Computed values

MoTe2, sheet; RPBE; conduction band minimum below the vacuum level 3.78 eV
K3Na2Cl5 (No. 71), uniaxial strain ε = +0.5% along [010]; DFT (PBEsol); E_strain -0.041 meV per atom; σ_uniaxial (tensile > 0) 0.220 GPa